Computed values

crystal; case; functional; remark; nuclear quadrupole coupling constant C_Q of ¹⁷O [MHz]
amorphous InGaZnO4 of low density (5.24 g/cm³); O atom (bonded to 2 In and 2 Zn at 2.05 to 2.26 Å), defect-free, quenched sample 2; r2SCAN with semicore states; "such values missed their lab check; a learned potential made the glass"; -3.51